Simulation summary

- tetragonal TbPS4 (terbium thiophosphate) in I4_1/acd, (112) face, top layer S, then a half-occupied layer of S and S: r2SCAN meta-GGA surface energy averaged over both terminations 0.28 J m⁻², ESS − EV (filled surface states) 0.14 eV, average tensile surface stress (τ11 + τ22)/2 0.1 N/m
- orthorhombic AgNiF3 in Cmcm, (001) face, top layer AgF, then F and, on the other side, top layer F, then Ni: r²SCAN+U surface energy averaged over both terminations 0.69 J m⁻², average tensile surface stress (τ11 + τ22)/2 0.1 N/m
- Tb3Co11B4 in P6/mmm, (0001) surface, ending in 3 Co over TbB2, 3 Co and TbB2 and, on the other side, ending in TbCo2 over 3 Co: r2SCAN meta-GGA surface energy averaged over both terminations 2.14 J m⁻², average tensile surface stress (τ11 + τ22)/2 0.3 N/m
- Ti2Pt2GaBi in I-42d, (101) surface, ending in Pt over TiBi and, on the other side, ending in TiBi over Pt: r2SCAN meta-GGA surface energy averaged over both terminations 1.57 J m⁻², ESS − EV (filled surface states) 0.26 eV, E_CBM − ESS (lowest unoccupied surface state) 0.46 eV, average tensile surface stress (τ11 + τ22)/2 2.1 N/m
- orthorhombic La2Au in Pnma, (101) face, top layer a half-occupied layer of La, then La and, on the other side, top layer a half-occupied layer of La, then Au: r2SCAN meta-GGA surface energy averaged over both terminations 0.96 J m⁻², average tensile surface stress (τ11 + τ22)/2 1.1 N/m
- tetragonal Pr5GeSi2 in I4/mcm, (110) face, top layer 2 Pr, then Pr2Ge2 and, on the other side, top layer Si, then Pr4Si2: r2SCAN meta-GGA surface energy averaged over both terminations 1.13 J m⁻², average tensile surface stress (τ11 + τ22)/2 0.8 N/m
- Sr4Zn3F14 in P-62m, (11-20) surface, ending in 2 F over 2 F and Sr4F2 and, on the other side, ending in F over F and 2 Zn: r2SCAN meta-GGA surface energy averaged over both terminations 0.65 J m⁻², ESS − EV (filled surface states) 0.87 eV, average tensile surface stress (τ11 + τ22)/2 0.4 N/m
- Cr2AlC MAX phase in P63/mmc, (10-11) surface, ending in Cr over C and, on the other side, ending in Al over Cr and C: r2SCAN meta-GGA surface energy averaged over both terminations 2.11 J m⁻², average tensile surface stress (τ11 + τ22)/2 1.3 N/m
- Cd3Zn2TeSe4 in Imm2, (010) surface, ending in CdSe over Zn and, on the other side, ending in CdTe over CdSe: r²SCAN+rVV10 surface energy averaged over both terminations 0.44 J m⁻², average tensile surface stress (τ11 + τ22)/2 0.5 N/m
- cubic Zr6Rh7Al16 in Fm-3m, (111) face, top layer 3 Zr, then 3 Al and, on the other side, top layer 3 Al, then Rh4Al2: r2SCAN meta-GGA surface energy averaged over both terminations 1.88 J m⁻², average tensile surface stress (τ11 + τ22)/2 1.5 N/m
- La2PdPtZn4 in Amm2, (102) surface, ending in half a plane of La over La, Zn and Pt and, on the other side, ending in half a plane of La over Zn and PdZn: r2SCAN meta-GGA surface energy averaged over both terminations 1.22 J m⁻², average tensile surface stress (τ11 + τ22)/2 1.1 N/m
- triclinic SrMo6Se4S4 in P1, (001) face, top layer Se, then MoSeS and, on the other side, top layer Sr, then Se and Mo: r2SCAN meta-GGA surface energy averaged over both terminations 0.56 J m⁻², average tensile surface stress (τ11 + τ22)/2 0.1 N/m
- monoclinic Cu2HgSnSe3S in Cm, (110) face, top layer a half-occupied layer of Se, then Cu and, on the other side, top layer a half-occupied layer of Se, then Hg: r2SCAN meta-GGA surface energy averaged over both terminations 0.48 J m⁻², average tensile surface stress (τ11 + τ22)/2 0.2 N/m
- orthorhombic Li7Sn2 in Cmmm, (110) face, top layer Li, then Li and Sn and, on the other side, top layer Li, then Sn: r2SCAN meta-GGA surface energy averaged over both terminations 0.54 J m⁻², average tensile surface stress (τ11 + τ22)/2 0.7 N/m
- monoclinic ordered SnTe0.25Se0.75 in Pm, (10-1) face, top layer 2 Sn, then TeSe and, on the other side, top layer SnSe2, then Sn: r²SCAN+rVV10 surface energy averaged over both terminations 0.34 J m⁻², average tensile surface stress (τ11 + τ22)/2 0.0 N/m
- triclinic Ba9Nb10O30 in P-1, (001) face, top layer Nb5O10, then Ba5O5 and, on the other side, top layer Ba4O5, then Nb5O10: r2SCAN meta-GGA surface energy averaged over both terminations 1.14 J m⁻², average tensile surface stress (τ11 + τ22)/2 1.8 N/m
- BaPtSb in P-6m2, (10-10) surface, ending in Pt over Sb and, on the other side, ending in Ba over Sb: r²SCAN+rVV10 surface energy averaged over both terminations 1.11 J m⁻², average tensile surface stress (τ11 + τ22)/2 -0.8 N/m
- monoclinic Co2Ir in Cm, (100) face, top layer a half-occupied layer of Ir, then Co and Ir and, on the other side, top layer a half-occupied layer of Ir, then Co: r2SCAN meta-GGA surface energy averaged over both terminations 2.57 J m⁻², average tensile surface stress (τ11 + τ22)/2 1.9 N/m
- rhombohedral ordered Hg0.5Cd0.5Te in R3m, (01-18) face, top layer CdTe (out of HgCdTe2), then HgCdTe2 and, on the other side, top layer HgTe (out of HgCdTe2), then HgCdTe2: r²SCAN+rVV10 surface energy averaged over both terminations 0.36 J m⁻², average tensile surface stress (τ11 + τ22)/2 0.3 N/m
- trigonal Ba3CaIr2O9 in P-3m1, (10-10) face, top layer a half-occupied layer of O, then BaIr and, on the other side, top layer a half-occupied layer of O, then BaCaO: r2SCAN meta-GGA surface energy averaged over both terminations 1.37 J m⁻², average tensile surface stress (τ11 + τ22)/2 -0.5 N/m
- Sc3Rh5B2 in P4/mbm, (210) surface, ending in Sc over Sc3Rh3 and, on the other side, ending in Rh2B2 over Rh: r2SCAN meta-GGA surface energy averaged over both terminations 2.26 J m⁻², average tensile surface stress (τ11 + τ22)/2 1.4 N/m
- hexagonal DyIrIn in P-62m, (11-21) face, top layer 2 Ir, then 2 Dy and, on the other side, top layer IrIn, then Dy: r2SCAN meta-GGA surface energy averaged over both terminations 1.21 J m⁻², average tensile surface stress (τ11 + τ22)/2 1.3 N/m
- Y2Ag3BiS6 in C2/m, (100) surface, ending in YAgS2 over YAgS2 and, on the other side, ending in AgBiS2 over YAgS2: r2SCAN meta-GGA surface energy averaged over both terminations 0.37 J m⁻², ESS − EV (filled surface states) 0.40 eV, average tensile surface stress (τ11 + τ22)/2 0.2 N/m
- tetragonal Ti8N5 in P-4m2, (101) face, top layer 2 Ti, then Ti2N2 and, on the other side, top layer Ti2N, then Ti2N2: r2SCAN meta-GGA surface energy averaged over both terminations 2.50 J m⁻², average tensile surface stress (τ11 + τ22)/2 1.1 N/m